Simulation summary

HSE06+D3 run on GeH₃Cl in Cmc2₁, orthorhombic (remark: without LO-TO splitting) finished: highest-frequency Γ mode without LO–TO splitting = 2218 1/cm
EAM (force field) run on Co₈Ag in I4/mmm, tetragonal (remark: without LO-TO splitting) finished: highest-frequency Γ mode without LO–TO splitting = 270 1/cm